r2SCAN meta-GGA run on La2FeZnO6 (space group R-3, no. 148) finished: unit-cell edge length a = 5.570 angstrom, c lattice constant = 13.32 angstrom
r²SCAN+rVV10 run on Sb2AsS2 (space group C2/m), Mo substituting for Sb (3-fold site), 1 in 12 finished: unit-cell edge length a = 10.79 angstrom, cell parameter along the b axis = 3.955 angstrom, c lattice constant = 12.07 angstrom, mean dopant–neighbour distance over the 3 closest atoms = 2.541 angstrom, change in cell volume per atom = -3.117 %
r2SCAN meta-GGA run on Hg2GeTe4 (space group I-4), Ag substituting for Hg (site 2 of 2), 1 in 10 finished: unit-cell edge length a = 6.152 angstrom, c lattice constant = 12.29 angstrom, mean dopant–neighbour distance over the 4 closest atoms = 2.777 angstrom, change in cell volume per atom = -1.097 %
r2SCAN meta-GGA run on titanium(IV) oxide-II, point defect Pb_{Ti}, on 1 of 8 sublattice sites finished: unit-cell edge length a = 4.600 angstrom, cell parameter along the b axis = 5.590 angstrom, c lattice constant = 4.961 angstrom, mean dopant–neighbour distance over the 6 closest atoms = 2.140 angstrom, change in cell volume per atom = 4.017 %
DFT (PBEsol) run on Ca6Mg5Al (space group C2/m, no. 12), point defect Zn_{Mg} (site 1 of 3), on 1 of 10 sublattice sites finished: unit-cell edge length a = 9.427 angstrom, cell parameter along the b axis = 16.36 angstrom, c lattice constant = 5.442 angstrom, mean dopant–neighbour distance over the 14 closest atoms = 3.529 angstrom, change in cell volume per atom = -1.875 %
r2SCAN meta-GGA run on Co7PdNi2 (space group P3m1), Au substituting for Ni (site 1 of 2), 12.5% Au finished: unit-cell edge length a = 2.531 angstrom, c lattice constant = 20.50 angstrom, mean dopant–neighbour distance over the 12 closest atoms = 2.559 angstrom, change in cell volume per atom = 1.688 %
r²SCAN+D3(BJ) run on PdZrWSe6 (space group Cm, no. 8) finished: unit-cell edge length a = 12.36 angstrom, cell parameter along the b axis = 3.412 angstrom, c lattice constant = 10.42 angstrom, D_calc = 7.141 g cm⁻³, average distance from each atom to its closest neighbor = 2.525 angstrom, β (conventional cell) = 115.1 °
r2SCAN meta-GGA run on barium iridium trioxide (space group C2/c, no. 15), point defect Bi_{Ba} (10-fold site), on 1 of 6 sublattice sites finished: unit-cell edge length a = 5.735 angstrom, cell parameter along the b axis = 9.923 angstrom, c lattice constant = 14.32 angstrom, mean dopant–neighbour distance over the 10 closest atoms = 2.748 angstrom, change in cell volume per atom = -0.605 %
r2SCAN meta-GGA run on SiGe (space group Pmm2, no. 25), point defect P_{Si} (site 3 of 5), on 1 of 16 sublattice sites finished: unit-cell edge length a = 3.939 angstrom, cell parameter along the b axis = 15.64 angstrom, c lattice constant = 5.529 angstrom, mean dopant–neighbour distance over the 4 closest atoms = 2.386 angstrom, change in cell volume per atom = -0.339 %
r2SCAN meta-GGA run on Mn5Si3-type Zr5Si3, point defect Cd_{Si}, on 1 of 12 sublattice sites finished: unit-cell edge length a = 8.026 angstrom, c lattice constant = 5.607 angstrom, mean dopant–neighbour distance over the 11 closest atoms = 2.998 angstrom, change in cell volume per atom = 1.448 %
r2SCAN meta-GGA run on Ge5Si11 (space group P3m1, no. 156), point defect As_{Ge} (site 3 of 5), on 1 of 20 sublattice sites finished: unit-cell edge length a = 3.882 angstrom, c lattice constant = 25.60 angstrom, mean dopant–neighbour distance over the 4 closest atoms = 2.459 angstrom, change in cell volume per atom = 0.023 %
r2SCAN meta-GGA run on Mn2CoAl (space group F-43m, no. 216), point defect Hg_{Al}, on 1 of 8 sublattice sites (remark: doubtful: the run may have ended in a false, metastable or unconverged electronic or spin state) finished: unit-cell edge length a = 5.926 angstrom, mean dopant–neighbour distance over the 8 closest atoms = 2.653 angstrom, change in cell volume per atom = 0.992 %